At the DFT (LDA) level, Mn2P (P4/nmm) (remark: not the ground state) shows a magnetic moment of 1.4 Bohr magnetons per atom.

According to DFT-HSE06, Al3AsGa2P4 (Imm2) (+2.4% (010) biaxial strain) has a calculated lowest direct bandgap of 2.118 eV.

At the AM05 level, Br3ClF4Rb2Sc2 (I4mm) (-3% (001) biaxial strain) shows a calculated lowest direct bandgap of 3.524 eV.

According to DFT (LDA), F6In2Zr (P-3m1) (under biaxial strain of -3.6% in the (0001) plane, other dimensions fixed) has a mean in-plane stress (negative in compression) of -2.763 GPa.

According to r2SCAN+SOC, AuNb7 (P4/mmm) (at 8 GPa) has an average DOS within approximately ±0.2 eV of the Fermi level of 0.822 states/eV per atom.

According to MS-B86bl, chalcopyrite As2MgSi has a V/N of 24 Å³/atom.

At the DFT-r2SCAN level, GeSi6Sn (Pm) (applied [100]–[001] shear of +0.75%) shows a ΔE vs. the undeformed cell of 0.178 meV/atom and a stress in shear of 0.345 GPa.

According to DFT-HSE06, h-BN-type MgO (+1.5% (11-20) biaxial strain) has a calculated lowest direct bandgap of 4.939 eV, a ΔE vs. the undeformed cell of 3.129 meV/atom and a mean in-plane stress (negative in compression) of 3.047 GPa. Measurements on unstrained MgO (Fm-3m) find a band gap of 7.77 eV.

According to DFT-r2SCAN, Al2Ca3Te6 (R3) (-1% (0001) biaxial strain) (remark: doubtful: it relaxed to a cell whose proportions differ from the given one's by over 8%) has a V/N of 40 Å³/atom.

At the DFT (LDA) level, Mg3SnTe4 (I-42m) shows a calculated lowest direct bandgap of 1.587 eV.

At the BLYP level, AlGaO3 (Pmn2_1) shows a ΔHf of -2.4 eV/atom.

According to DFT-HSE06, CuHfMo (P4/nmm) has a lowest ω_opt(Γ) (< 0 if imaginary) of 73.38 1/cm.

According to DFT (LDA), Re2Se3Te (P-6m2) (remark: doubtful: it includes the strain energy of another functional's geometry) has a ΔHf of 0.0 eV/atom.

At the DFT-HSE06 level, ZrAgPdAu (Pmmm) shows a calculated VBM–CBM gap of 0.0 eV.

According to DFT-r2SCAN, Ga2Al2S2TeSe3 (P1) has a ρ_calc of 4.045 g/cm^3, a ⟨dNN⟩ of 2.315 Å, a cell parameter a of 6.659 Å, a lattice constant b of 6.796 Å, a length of lattice vector c of 6.807 Å and a mean separation ⟨d⟩ between selenium and its 3 closest neighbors of 2.455 Å.

At the WC level, AgPd2Sc (P4/mmm) shows an average DOS within approximately ±0.2 eV of the Fermi level of 0.398 states/eV per atom and a mean Fermi velocity ⟨vF⟩ of 2.323 10⁵ m/s.